Computed values

crystal; space group; case; method; defect formation energy [eV]
monoclinic CuDy2B8O16; P2_1/c, #14; neutral O vacancy (V_O), in the oxygen-rich limit, 4e position at fractional coordinates 0.23, 0.09, 0.35; DFT (r2SCAN); 5.15